KLaTi2O6 in I-42m by DFT (PBEsol) -> min. optical phonon freq. at Γ (imag. as negative) -45.96 cm⁻¹, average high-frequency dielectric constant 6.695, long-wavelength index of refraction (isotropic average) 2.587
Zn2Cd3CaS6 in P3m1, trigonal by DFT (r2SCAN) -> harmonic average of the effective mass of holes over crystal directions 0.624 m_0
Ga5PAs4 in R3m, rhombohedral, -1% (0001) biaxial strain by DFT (PBEsol) -> average electron effective mass 0.04 m_0
GaInSb2 in P3m1, trigonal, -2% (10-10) biaxial strain by DFT (PBEsol) -> min. optical phonon freq. at Γ (imag. as negative) 14.71 cm⁻¹
Hf2GeSiO8 in I-4, +1.6% biaxial strain in the (001) plane by DFT (PBEsol) -> unit-cell edge length a 4.856 Å, lattice constant c 10.27 Å, density 8.032 g/cm^3, average nearest-neighbor distance 1.801 Å, distance from germanium to the closest atom in its first coordination shell 1.784 Å, longest Ge bond length in the first coordination shell 1.784 Å
aluminium phosphide in P-6m2, hexagonal by SevenNet-l3i5 (machine-learned potential) -> Debye temperature from elastic constants 451.2 K [lab value: AlP (F-43m): Debye temperature 687 K (300 K)]
LiPtSc2 in Fm-3m, cubic, with the lattice vectors of Sc2PtGa by DFT (PBE) -> average nearest-neighbor distance 2.889 Å, mean bond length between the Li site and its 8 nearest neighbours 2.889 Å
MoWO6, sheet, in-plane strain: +1.2%, biaxial by DFT (PBE) -> strain energy per atom 4.146 meV atom⁻¹, mean in-plane 2D stress (positive = tensile) 3.321 N/m